compound  system  method  remark  local s spin magnetization inside the PAW sphere [electrons]  p-orbital spin population in the atom's PAW sphere [electrons]
amorphous InGaZnO4 generated with a cooling rate of 270 K/ps  O atom (neighbours In at 2.10 Å (which has 4 O), In at 2.15 Å (5 O), In at 2.18 Å (5 O), Zn at 2.38 Å (5 O); 2.52 Å from the defect) at interstitial H (charge 0; as H on metal; nearest metals Zn at 1.8 Å, In at 2.1 Å, In at 2.7 Å, Ga at 3.2 Å and In at 3.5 Å)  LAK on r2SCAN geometries  a learned potential made the glass; the structure isn't a minimum in HSE06; this form is never the stable one in HSE06  0.003  0.118